With r²SCAN, we obtain for an O atom (neighbours Ga at 1.81 Å (which has 4 O), Zn at 1.88 Å (4 O), In at 2.10 Å (5 O); 3.72 Å from the defect) at an O vacancy with one H 3.6 Å away (charge -1; as H on metal; the missing O was bonded to 2 In and 1 Zn; the metals nearest to the vacant site are Zn at 1.4 Å, Ga at 1.5 Å, In at 2.4 Å, Zn at 2.9 Å and Zn at 3.5 Å) in melt-quenched amorphous InGaZnO4 (quench rate 3 K/ps) (remark: such values missed their lab check; a learned potential made the glass; metals trap two of the electrons, and in HSE06 such forms are almost never as stable as charge +1) a ¹⁷O QCC (C_Q) of 5.51 MHz and an electric-field-gradient (EFG) asymmetry η of 0.39.

Calculations on an O atom (bonded to 2 In, 1 Ga and 1 Zn at 1.95 to 2.34 Å) in a-InGaZnO (In:Ga:Zn = 2:3:1) (melt-quench model no. 7, without defects) with LAK on r²SCAN geometries (remark: such values missed their lab check; a learned potential made the glass) yield a ¹⁷O QCC (C_Q) of 2.72 MHz.

Calculations on an O atom (bonded to 4 Ga; 2.86 Å from the defect) at an O vacancy holding one H (charge -1; as H on metal; the missing O was bonded to 2 Ga and 1 Zn; nearest metals Ga at 1.8 Å, Ga at 1.9 Å, Ga at 3.1 Å, Ga at 3.1 Å and Zn at 3.3 Å) in amorphous Ga-Zn oxide (Ga:Zn = 2:1) with LAK on r²SCAN geometries (remark: such values missed their lab check; a learned potential made the glass; metals trap two of the electrons) yield a ¹⁷O QCC (C_Q) of -1.86 MHz.

Calculations on an O atom (bonded to 1 Ga and 2 Zn at 1.84 to 1.92 Å) in amorphous Ga-Zn oxide (Ga:Zn = 1:1) (defect-free, quenched sample 4) with r²SCAN with semicore states (remark: such values missed their lab check; a learned potential made the glass) yield a ¹⁷O QCC (C_Q) of 4.97 MHz.

Calculations on an O atom (bonded to 3 Ga; 3.95 Å from the defect) at interstitial H (charge -1; as H on metal; nearest metals In at 1.8 Å, Ga at 1.9 Å, Ga at 2.6 Å, In at 2.7 Å and Ga at 3.2 Å) in amorphous In-Ga oxide (In:Ga = 1:2) with HSE06 on r²SCAN geometries (remark: such values missed their lab check; a learned potential made the glass; usually not the lowest form at this charge) yield a ¹⁷O QCC (C_Q) of 6.28 MHz.

Calculations on an O atom (bonded to 3 Ga; 2.96 Å from the defect) at an O vacancy with one H 4.1 Å away (charge +1; as H on metal; the missing O was bonded to 3 Ga; the metals nearest to the vacant site are Ga at 2.2 Å, Ga at 2.6 Å, Ga at 2.9 Å, Ga at 3.1 Å and Ga at 3.1 Å) in amorphous InGaO_x (In/Ga = 1/5) with HSE06 on r²SCAN geometries (remark: such values missed their lab check; a learned potential made the glass) yield a ¹⁷O QCC (C_Q) of 5.16 MHz.

Calculations on an O atom (bonded to 1 In, 1 Ga and 1 Zn; 3.92 Å from the defect) at an O vacancy holding one H (charge -1; as H on metal; the missing O was bonded to 2 In and 2 Zn; nearest metals Zn at 1.7 Å, Zn at 1.9 Å, In at 2.4 Å, Zn at 2.5 Å and Ga at 3.2 Å) in a-InGaZnO (In:Ga:Zn = 3:1:1) with HSE06 on r²SCAN geometries (remark: such values missed their lab check; a learned potential made the glass; it may ionize in a larger cell; metals trap two of the electrons, and in HSE06 such forms are almost never as stable as charge +1; includes a lasting rearrangement of the glass) yield a ¹⁷O QCC (C_Q) of -3.96 MHz.

With LAK on r²SCAN geometries, we obtain for an O atom (bonded to 4 Ga at 1.86 to 2.18 Å) in amorphous Ga-Zn oxide (Ga:Zn = 5:1) (defect-free, quenched sample 4) (remark: such values missed their lab check; a learned potential made the glass) a ¹⁷O QCC (C_Q) of 3.11 MHz.

With LAK on r²SCAN geometries, we obtain for an O atom (bonded to 3 In and 1 Ga; 3.57 Å from the defect) at interstitial H (charge +1; as a hydroxyl; nearest metals In at 2.6 Å, In at 2.6 Å, Ga at 2.6 Å, Ga at 2.7 Å and In at 3.0 Å) in amorphous In-Ga-Zn oxide (In:Ga:Zn = 3:2:1) (remark: such values missed their lab check; a learned potential made the glass) a ¹⁷O QCC (C_Q) of -2.51 MHz.

With LAK on r²SCAN geometries, we obtain for an O atom (bonded to 1 Ga and 2 Zn; 2.77 Å from the defect) at an O vacancy holding one H (charge +1; as H on metal; the missing O was bonded to 1 Ga and 3 Zn; nearest metals Zn at 1.8 Å, Zn at 2.0 Å, Zn at 2.3 Å, Ga at 2.9 Å and Zn at 3.4 Å) in a-InGaZnO (In:Ga:Zn = 2:1:3) (remark: such values missed their lab check; a learned potential made the glass) a ¹⁷O QCC (C_Q) of 3.73 MHz.

Calculations on an O atom (bonded to 3 In and 1 Zn; 2.40 Å from the defect) at interstitial H (charge +1; as a hydroxyl; nearest metals Zn at 2.3 Å, Zn at 2.3 Å, In at 2.5 Å, In at 2.6 Å and In at 2.7 Å) in amorphous InZnO_x (In/Zn = 5/1) with HSE06 on r²SCAN geometries (remark: such values missed their lab check; a learned potential made the glass) yield a ¹⁷O QCC (C_Q) of 1.19 MHz.

Calculations on an O atom (bonded to 1 Ga and 3 Zn at 1.85 to 2.45 Å) in a-InGaZnO (In:Ga:Zn = 1:3:6) (melt-quench model no. 8, without defects) with r²SCAN with semicore states (remark: such values missed their lab check; a learned potential made the glass) yield a ¹⁷O QCC (C_Q) of 2.58 MHz.

Calculations on an O atom (bonded to 2 Ga and 2 Zn at 1.87 to 2.39 Å) in amorphous In-Ga-Zn oxide (In:Ga:Zn = 1:4:1) (defect-free, quenched sample 8) with LAK on r²SCAN geometries (remark: such values missed their lab check; a learned potential made the glass) yield a ¹⁷O QCC (C_Q) of 4.32 MHz.

With LAK on r²SCAN geometries, we obtain for an O atom (bonded to 3 In; 2.56 Å from the defect) at interstitial H (charge +1; as a hydroxyl; nearest metals In at 2.7 Å, In at 2.7 Å, In at 2.8 Å, In at 2.9 Å and In at 3.0 Å) in amorphous InGaO_x (In/Ga = 3/1) (remark: such values missed their lab check; a learned potential made the glass; includes a lasting rearrangement of the glass) a ¹⁷O QCC (C_Q) of 3.78 MHz.

Calculations on an O atom (bonded to 2 In and 1 Ga; 3.77 Å from the defect) at interstitial H (charge -1; as H on metal; nearest metals In at 1.8 Å, Ga at 2.5 Å, Ga at 2.8 Å, Ga at 2.9 Å and Ga at 3.0 Å) in amorphous InGaO_x (In/Ga = 2/1) with r²SCAN (remark: such values missed their lab check; a learned potential made the glass; usually not the lowest form at this charge; includes a lasting rearrangement of the glass) yield a ¹⁷O QCC (C_Q) of 3.94 MHz and an electric-field-gradient (EFG) asymmetry η of 0.21.

Calculations on an O atom (neighbours Ga at 1.88 Å (which has 4 O), In at 2.10 Å (6 O), In at 2.13 Å (4 O); 3.15 Å from the defect) at an O vacancy holding one H (charge -1; as H on metal; the missing O was bonded to 2 In and 2 Ga; nearest metals Ga at 2.3 Å, In at 2.3 Å, Ga at 2.5 Å, In at 2.7 Å and Ga at 2.8 Å) in amorphous InGaO_x (In/Ga = 1/1) with HSE06 on r²SCAN geometries (remark: such values missed their lab check; a learned potential made the glass; it may ionize in a larger cell; metals trap two of the electrons, and in HSE06 such forms are almost never as stable as charge +1) yield a ¹⁷O QCC (C_Q) of 4.55 MHz and an electric-field-gradient (EFG) asymmetry η of 0.59.